When the ZrI3 + I⁺ + 2e⁻ channel in the electron ionization of gas-phase ZrI4 is calculated with B2GP-PLYP-D3(BJ)//ωB97X-D3(BJ) (remark: not checked against measurements; includes a large, rough spin-orbit shift), the thermochemical reaction threshold ΔE(0 K) is 13.91 eV.
We ran B2GP-PLYP-D3(BJ)//ωB97X-D3(BJ) on the GaI2 + H⁺ + 2e⁻ channel in the electron ionization of gas-phase GaHI2 (remark: not checked against measurements) and found that its thermochemical reaction threshold ΔE(0 K) is 16.52 eV.
When the gas-phase dissociative electron attachment e⁻ + SnMe(OMe)3 → Sn(OMe)3 + CH3⁻ is calculated with B2GP-PLYP-D3(BJ)//ωB97X-D3(BJ) (remark: not checked against measurements), the thermochemical reaction threshold ΔE(0 K) is 2.86 eV.
We ran r2SCAN-D4//ωB97X-D3(BJ) on the dissociative attachment of a free electron to GeOCl2 (gas phase, products GeOCl⁻ and Cl) (remark: not checked against measurements) and found that its thermochemical reaction threshold ΔE(0 K) is -0.05 eV.
We ran CCSD(T)//ωB97X-D3(BJ) on the gas-phase dissociative electron attachment e⁻ + GeH2(NMe2) → GeH(NMe2) + H⁻ (remark: not checked against measurements) and found that its thermochemical reaction threshold ΔE(0 K) is 0.92 eV.
We ran r2SCAN-D4//ωB97X-D3(BJ) on the reaction TaCl3(NH2)(g) + e⁻ → TaCl3(g) + NH2⁺(g) + 2e⁻ (remark: not checked against measurements; a ground state's spin is unsure) and found that its thermochemical reaction threshold ΔE(0 K) is 15.06 eV.
When the gas-phase dissociative electron attachment e⁻ + TaCl5 → TaCl4⁻ + Cl is calculated with CCSD(T)//ωB97X-D3(BJ) (remark: not checked against measurements; a ground state's spin is unsure), the thermochemical reaction threshold ΔE(0 K) is 1.78 eV.
When the gas-phase dissociative ionization e⁻ + GeMe2(NH2) → GeMe(NH2) + CH3⁺ + 2 e⁻ is calculated with ωB97M-V//ωB97X-D3(BJ) (remark: not checked against measurements), the thermochemical reaction threshold ΔE(0 K) is 11.17 eV.